DFT results

| crystal | space group | method | remark | bulk over shear modulus | longitudinal sound speed [km/s] | transverse sound speed [km/s] | mean sound speed [km/s] | Debye temperature [K] | minimum lattice thermal conductivity [W/(m K)] |
|---|---|---|---|---|---|---|---|---|---|
| MgCO3·3H2O | P21/c | r2SCAN+rVV10 | - | 2.61 | 5.74 | 2.89 | 3.24 | 472 | 1.5 |
| Co4Zn3 | I4/mmm | r2SCAN | metallic, and in good metals electrons carry most of the heat | 2.61 | 5.13 | 2.58 | 2.89 | 378 | 1.1 |
| CaMg2(SO4)3 | P63/m | r2SCAN | - | 1.01 | 5.64 | 3.68 | 4.04 | 521 | 1.4 |
| NaNbO2 | P63/mmc | r2SCAN | - | 1.45 | 7.44 | 4.46 | 4.93 | 662 | 1.9 |
| Mg4Ni5Bi4 | R3m | r2SCAN | metallic, and in good metals electrons carry most of the heat | 2.20 | 3.91 | 2.08 | 2.33 | 262 | 0.64 |
| K2PbP4O12 | I-4 | r2SCAN | - | 1.41 | 3.99 | 2.41 | 2.66 | 322 | 0.81 |
| GdTa3O9 | C2/m | r2SCAN | - | 1.91 | 6.05 | 3.36 | 3.75 | 491 | 1.4 |
| Co2PdPtSi2 | P4mm | r2SCAN | metallic, and in good metals electrons carry most of the heat | 3.39 | 5.29 | 2.44 | 2.74 | 352 | 1.0 |
| NaFe3V3O12 | P1 | r2SCAN+U | - | 2.43 | 6.21 | 3.20 | 3.58 | 456 | 1.3 |
| Sr2MnTeO6 | P21/c | r2SCAN+U | - | 2.14 | 6.13 | 3.29 | 3.67 | 465 | 1.3 |
| La4In | I4/m | r2SCAN | metallic, and in good metals electrons carry most of the heat | 1.84 | 3.06 | 1.72 | 1.91 | 177 | 0.35 |
| La8Sn5Sb | I-4 | r2SCAN | metallic, and in good metals electrons carry most of the heat | 1.85 | 3.67 | 2.06 | 2.29 | 211 | 0.41 |
| AcMgAgP2 | P3m1 | r2SCAN | - | 1.69 | 4.64 | 2.67 | 2.96 | 308 | 0.68 |
| AgInCr4Se8 | F-43m | r2SCAN | - | 2.60 | 4.40 | 2.22 | 2.49 | 263 | 0.62 |
| Sr4As2Se | Fd-3m | r2SCAN+rVV10 | - | 3.70 | 3.52 | 1.57 | 1.77 | 156 | 0.33 |
| LaGaV2O8 | P-3m1 | r2SCAN | - | 3.31 | 6.09 | 2.83 | 3.18 | 392 | 1.1 |
| Rh2(SO4)3 | R-3 | r2SCAN | - | 1.73 | 5.83 | 3.33 | 3.70 | 475 | 1.3 |
| La8P3SeS4 | R-3m | r2SCAN+rVV10 | metallic, and in good metals electrons carry most of the heat | 1.78 | 5.08 | 2.88 | 3.21 | 320 | 0.68 |
| Cu13Si2 | P-1 | r2SCAN | metallic, and in good metals electrons carry most of the heat | 3.14 | 5.25 | 2.48 | 2.79 | 368 | 1.1 |
| La2GdO3 | P-3m1 | r2SCAN | metallic, and in good metals electrons carry most of the heat | 1.90 | 5.28 | 2.94 | 3.27 | 385 | 0.97 |
| La2Ga4Al3 | Cmce | r2SCAN | metallic, and in good metals electrons carry most of the heat | 1.47 | 4.97 | 2.97 | 3.28 | 356 | 0.80 |
| RhPdP | P4/nmm | r2SCAN | metallic, and in good metals electrons carry most of the heat | 3.00 | 5.31 | 2.55 | 2.87 | 351 | 0.98 |
| Tm3InN | Pm-3m | r2SCAN | metallic, and in good metals electrons carry most of the heat | 1.31 | 4.49 | 2.76 | 3.05 | 330 | 0.74 |
| SrLa3Co8P8 | P4/mmm | r2SCAN | metallic, and in good metals electrons carry most of the heat | 1.95 | 5.45 | 3.01 | 3.36 | 396 | 1.0 |
| VIrZn2 | F-43m | r2SCAN | - | 5.50 | 4.65 | 1.78 | 2.02 | 252 | 0.80 |
| Fe3Pd8 | C2/m | r2SCAN | metallic, and in good metals electrons carry most of the heat | 3.04 | 4.96 | 2.37 | 2.67 | 327 | 0.92 |
| CaTiSi2O7 | C2 | r2SCAN | - | 2.24 | 8.67 | 4.59 | 5.13 | 678 | 2.0 |
| ZrW6Mo | P4/mmm | r2SCAN | metallic, and in good metals electrons carry most of the heat | 2.24 | 5.17 | 2.73 | 3.06 | 358 | 0.92 |
| PdAu6Zn2 | C2/m | r2SCAN | metallic, and in good metals electrons carry most of the heat | 5.75 | 3.32 | 1.25 | 1.42 | 166 | 0.50 |
| TiTa2NbC4 | P2/m | r2SCAN | metallic, and in good metals electrons carry most of the heat | 1.39 | 7.64 | 4.63 | 5.11 | 686 | 1.9 |
| AgBi2S4 | Fd-3m | r2SCAN+rVV10 | metallic, and in good metals electrons carry most of the heat | 5.12 | 3.63 | 1.43 | 1.62 | 164 | 0.42 |
| Ti6SnN | R-3m | r2SCAN | metallic, and in good metals electrons carry most of the heat | 1.78 | 6.76 | 3.83 | 4.26 | 503 | 1.3 |